At the r²SCAN+rVV10 level, ZrO₂:Ge (Pca2₁, Ge on 6.25% of cation sites) ((111) layer biaxially strained by +1%, one Zr₃₀Ge₂O₆₄ quasirandom cell, no configurational averaging) shows a mean Born effective charge of Ge of 4.46 e, a mean Born effective charge of Zr of 5.36 e and a mean Born effective charge of O of -2.65 e.
At the r²SCAN+rVV10 level, tetragonal (P42/nmc) Hf0.5Zr0.5O2 with Ge on 6.25% of the cation sites (clamped to the polar phase's (001) plane at +2% biaxial strain, in its own lowest orientation, one quasi-random Hf15Zr15Ge2O64 cell) (remark: the tetragonal cell is distorted, and is tetragonal only on average) shows a mean Born effective charge of Ge of 3.97 e, a mean Born effective charge of Hf of 5.16 e, a mean Born effective charge of Zr of 5.24 e and a mean Born effective charge of O of -2.56 e.